Simulation summary

Ag$_4$NiTe$_4$ (P$\bar{3}$m1) was studied in r2SCAN+rVV10, where its density equals 7.25 g/cm³, its energy above competing phases equals 154 meV/atom, its cohesive energy equals 3.05 eV/atom and its states at Fermi level equals 0.51 per eV per atom.
AlRuO$_3$ (P$\bar{1}$) was studied in DFT (r2SCAN), where its calculated least direct gap equals 0.16 eV.
CoGa$_2$VTe$_6$ (P3m1) was studied in r2SCAN+rVV10 (remark: the magnetic order is undecided), where its magnetic moment equals 0.10 μB/atom.
Within r2SCAN+U, Fe$_3$AlO$_6$ (Ia$\bar{3}$) is found to have a gain of a non-collinear order over the lowest collinear one of 6.6 meV per magnetic atom, a gain of a non-collinear order with the crystal held of 9.0 meV per magnetic atom, a gain of a non-coplanar order over the lowest flat or collinear one of 0.0 meV per magnetic atom, a gain of the lowest order found, collinear or not, over the try's own of 7.2 meV per magnetic atom, an angle between the nearest spins that lie on no one line of 60 ° and a net moment per magnetic atom with spins free to turn of 0.00 μB.
Ti$_2$FeNi$_3$ZnSn (R3m) was studied in DFT (r2SCAN), where its magnetic moment equals 0.00 μB/atom.
Within DFT (r2SCAN), half-Heusler ScPdBi (F$\bar{4}$3m) is found to have a magnetic moment of 0.00 μB/atom.
CrCoGa4 (P4/mmm) was studied in DFT (r2SCAN), where its volume equals 15.0 Å³/atom.
CaMnBeP$_2$ (P2$_1$/c) was studied in DFT (r2SCAN), where its formation energy equals -0.90 eV/atom.
Within DFT (r2SCAN), GdIrO$_3$ (Pnma) is found to have a formation energy of -2.21 eV/atom.
A (100)-oriented surface of Mn$_3$Ir$_7$Al$_6$ (P4mm) was studied in DFT (r2SCAN), where its surface energy equals 2.05 J/m2.
TaW$_2$N$_5$ (P2$_1$/c) was studied in DFT (r2SCAN), where its volume equals 10.7 Å³/atom.
Within DFT (r2SCAN), Cu3Co2Se4 (P-42m) is found to have a largest atomic moment of 2.16 μB, a magnetisation of 0.07 T, a size of the spin polarisation at Fermi level of 67 % and a lead of parallel spins over the best other order of -105 meV per magnetic atom.